{"compound": "amorphous SiO2 with 4.1 OH/nm²", "system": "reaction O-[C3H9Si]* + HfCl4 → O-HfCl3* + [C3H9Si]Cl at a full inhibitor layer of (dimethylamino)trimethylsilane (bound by SiMe3(NMe2) + H* → SiC3H9* + C2H7N; 2.8 per nm²), less one molecule per cell,, in-plane cell area 1.45 nm², pressure of the gas 10 Pa", "method": "transition-state theory on HSE06-D3(BJ)//r2SCAN+rVV10", "remark": "not checked against measurements; one patch of a glass that a learned potential made; the slab has a lower form; with estimated vibrations", "log k (base 10, k in s⁻¹) for the surface reaction from the adsorbed state at 250 °C": -3.4}